DFT results

Task: estimate the r2SCAN result for cubic Mg4MoN4 (P-43m) (remark: doubtful).
Answer: largest spin moment on one atom 1.545 μB

Q: What does r2SCAN give for cubic manganese telluride (MnTe) (F-43m) (at 3 GPa)?
A: The largest spin moment on one atom is 4.460 μB.
In the lab, MnTe (NiAs type, P63/mmc) at ambient pressure shows an ordered moment of 5 μB (for Mn).

Task: estimate the r2SCAN result for rhombohedral Cs2AgMn3F12 (R-3m).
Answer: largest spin moment on one atom 3.790 μB

Task: estimate the PBEsol result for tetragonal Sr2HfMnO6 (P4/mmm) (remark: not the ground state).
Answer: largest spin moment on one atom 2.679 μB

Task: estimate the PBE result for tetragonal FeGa2Te4 (P-42m) (at 1.5 GPa).
Answer: largest spin moment on one atom 3.048 μB

Task: estimate the PBE+U result for VFeO3 (R-3).
Answer: largest spin moment on one atom 4.240 μB

Task: estimate the PBE+U result for tetragonal Ba2FeSn2O7 (P-421m).
Answer: largest spin moment on one atom 3.710 μB

Q: What does PBE+U give for hexagonal Eu5Al5Sn (P-6m2)?
A: The largest spin moment on one atom is 6.760 μB.

Task: estimate the PBEsol result for zincochromite (zinc chromite) (+2.4% equibiaxial strain in (001), other strain components zero) (remark: not the ground state).
Answer: largest spin moment on one atom 2.422 μB, energy relative to the unstrained cell 15.10 meV/atom and mean in-plane stress, positive in tension 9.430 GPa